Computed values

r2SCAN+rVV10 run on Sn(SeO₃)₂ (P3̄) finished: stabilisation energy of the self-trapped hole relative to the delocalised hole = 0.59 eV, energy of the self-trapped hole level above the valence band maximum = 1.48 eV